Calculated properties

1. ordered GaSe<sub>0.75</sub>S<sub>0.25</sub> (P3m1), v<sub>Ga</sub><sup>0</sup> (site 4 of 4), periodic cell with 32 atoms: PBE+D3(BJ) (remark: doubtful: the moment doesn't fit the electron count, so bands are partly filled on this k-mesh) net spin magnetization integrated over the cell 0.555 Bohr magnetons, largest single-site spin moment (m<sub>max</sub>) 0.036 Bohr magnetons
2. Ga4SbAs3 (P3m1), neutral Sb vacancy, 32-atom cell: RPBE+D3 (remark: doubtful) net spin magnetization integrated over the cell 0.176 Bohr magnetons, largest single-site spin moment (m<sub>max</sub>) 0.016 Bohr magnetons
3. BiScSb<sub>2</sub>Te<sub>6</sub>, Bi<sub>Te</sub><sup>0</sup> (site 5 of 6) in a sheet, periodic cell with 20 atoms: r2SCAN (remark: doubtful: the moment doesn't fit the electron count, so bands are partly filled on this k-mesh) net spin magnetization integrated over the cell 0.778 Bohr magnetons, largest single-site spin moment (m<sub>max</sub>) 0.083 Bohr magnetons
4. Cd2Mn3Te5 (Cm), Sb substituting for Te (site 4 of 5), 1 in 15: PBE (remark: not the ground state) net spin magnetization integrated over the cell 44 Bohr magnetons, largest single-site spin moment (m<sub>max</sub>) 4.793 Bohr magnetons
5. manganese phosphorus trisulfide (C2/m), v<sub>Mn</sub><sup>0</sup>, periodic cell with 30 atoms: vdW-DF net spin magnetization integrated over the cell 3 Bohr magnetons, largest single-site spin moment (m<sub>max</sub>) 4.372 Bohr magnetons
6. ordered Hf<sub>0.5</sub>Ti<sub>0.5</sub>O<sub>2</sub> (I-4m2), Nb<sub>Ti</sub>, substituted fraction x = 1/5: PBE+U net spin magnetization integrated over the cell 1 Bohr magnetons, largest single-site spin moment (m<sub>max</sub>) 0.240 Bohr magnetons
7. clausthalite (lead(II) selenide), Se<sub>Pb</sub><sup>0</sup>, periodic cell with 32 atoms: TPSS (remark: doubtful) net spin magnetization integrated over the cell 0.235 Bohr magnetons, largest single-site spin moment (m<sub>max</sub>) 0.085 Bohr magnetons
8. zinc-blende silicon carbide, Ga<sub>Si</sub>, substituted fraction x = 1/16: LDA (remark: doubtful) net spin magnetization integrated over the cell 0.000 Bohr magnetons, largest single-site spin moment (m<sub>max</sub>) 0.000 Bohr magnetons
9. HfTi3O8 (Immm), Ta substituting for Ti (site 2 of 2), 1 in 9: PW91 (remark: doubtful) net spin magnetization integrated over the cell 0.022 Bohr magnetons, largest single-site spin moment (m<sub>max</sub>) 0.004 Bohr magnetons
10. Ag2AlGaTe4 (I-4), Co substituting for Al, 1 in 4: PBE net spin magnetization integrated over the cell 2.002 Bohr magnetons, largest single-site spin moment (m<sub>max</sub>) 1.686 Bohr magnetons
11. Li2Zn2PAs (R3m), neutral Li-on-Zn antisite (10-fold site), under +1.2% of biaxial strain in the (0001) plane ({111} on the underlying cubic axes), 24-atom cell: LDA+U (remark: doubtful) net spin magnetization integrated over the cell 0.004 Bohr magnetons, largest single-site spin moment (m<sub>max</sub>) 0.000 Bohr magnetons
12. SnZrHfSe<sub>6</sub> (P3m1), v<sub>Sn</sub><sup>0</sup>, periodic cell with 36 atoms: LAK net spin magnetization integrated over the cell 3.901 Bohr magnetons, largest single-site spin moment (m<sub>max</sub>) 0.445 Bohr magnetons
13. Sn<sub>2</sub>KBr<sub>5</sub> (I4/mcm), v<sub>Br</sub><sup>0</sup> (4-fold site), periodic cell with 32 atoms: PBE (remark: doubtful) net spin magnetization integrated over the cell 0.482 Bohr magnetons, largest single-site spin moment (m<sub>max</sub>) 0.105 Bohr magnetons
14. ordered Ge<sub>0.5</sub>Si<sub>0.5</sub>O<sub>2</sub> (Cmmm), N<sub>O</sub> (next to 1 Ge and 2 Si), doped with 25% nitrogen and biaxially strained by +2% in the (001) plane (tetragonal {001}): PBE net spin magnetization integrated over the cell 1 Bohr magnetons, largest single-site spin moment (m<sub>max</sub>) 0.579 Bohr magnetons
15. ZnAl6SnN8 (Pm), neutral N vacancy (site 4 of 6), 32-atom cell: PBE net spin magnetization integrated over the cell 1 Bohr magnetons, largest single-site spin moment (m<sub>max</sub>) 0.105 Bohr magnetons
16. ordered W<sub>0.5</sub>Mo<sub>0.5</sub>O<sub>3</sub> (P4cc), Ta<sub>Mo</sub>, substituted fraction x = 1/4: PBEsol (remark: doubtful: the moment doesn't fit the electron count, so bands are partly filled on this k-mesh) net spin magnetization integrated over the cell 0.530 Bohr magnetons, largest single-site spin moment (m<sub>max</sub>) 0.054 Bohr magnetons
17. ordered Hf<sub>0.25</sub>Zr<sub>0.75</sub>O<sub>2</sub> (Amm2), Nb<sub>Zr</sub> (site 2 of 2), substituted fraction x = 1/6: PBEsol net spin magnetization integrated over the cell 1 Bohr magnetons, largest single-site spin moment (m<sub>max</sub>) 0.436 Bohr magnetons
18. Si2C3 (I-4m2), B substituting for C (site 4 of 4), 3.33% B: PBE (remark: doubtful) net spin magnetization integrated over the cell 0.450 Bohr magnetons, largest single-site spin moment (m<sub>max</sub>) 0.060 Bohr magnetons
19. sodium molybdate (Fd-3m), Ta<sub>Mo</sub>, substituted fraction x = 1/4: r2SCAN net spin magnetization integrated over the cell 1 Bohr magnetons, largest single-site spin moment (m<sub>max</sub>) 0.206 Bohr magnetons
20. aluminium oxide (R3m), Pb<sub>Al</sub> (6-fold site), substituted fraction x = 1/14: LDA net spin magnetization integrated over the cell 0.915 Bohr magnetons, largest single-site spin moment (m<sub>max</sub>) 0.232 Bohr magnetons
21. KO3Br (R3m), neutral Br interstitial, 45-atom cell: r2SCAN+D4 net spin magnetization integrated over the cell 1 Bohr magnetons, largest single-site spin moment (m<sub>max</sub>) 0.430 Bohr magnetons
22. zinc-blende GaN (F-43m), Si substituting for N, 1 in 16: r2SCAN net spin magnetization integrated over the cell 1 Bohr magnetons, largest single-site spin moment (m<sub>max</sub>) 0.162 Bohr magnetons
23. Ge2InSbSe5 (P3m1), neutral Ge interstitial, 36-atom cell: rev-vdW-DF2 (remark: doubtful) net spin magnetization integrated over the cell 0.361 Bohr magnetons, largest single-site spin moment (m<sub>max</sub>) 0.044 Bohr magnetons
24. Lu<sub>2</sub>Y<sub>2</sub>La<sub>2</sub>O<sub>9</sub> (P3m1), Cu<sub>i</sub><sup>0</sup>, periodic cell with 45 atoms: PBEsol (remark: doubtful) net spin magnetization integrated over the cell 0.267 Bohr magnetons, largest single-site spin moment (m<sub>max</sub>) 0.080 Bohr magnetons